crystal  space group  system  experiment  theory  remark  result
rock-salt SrO  Fm-3m  -1.2% biaxial strain in the (110) plane  unstrained SrO (rock-salt, Fm-3m): refractive index 1.87 (at 589 nm)  HSE06+BSE  -  refractive index at 589 nm with excitons 2.080
AlPtS2  No. 166  -  -  optB88-vdW  doubtful: it includes the strain energy of another functional's geometry  formation energy -0.8 eV per atom
Mg2LaPd2  No. 139  -  -  PET-OMat-S (machine-learned potential)  without LO-TO splitting  highest zone-center phonon frequency 302 cm⁻¹
ordered In0.25Al0.75N  No. 160  (0001) plane strained biaxially by +3.6%, remaining dimensions unchanged  -  r2SCAN  -  calculated smallest direct gap 1.728 eV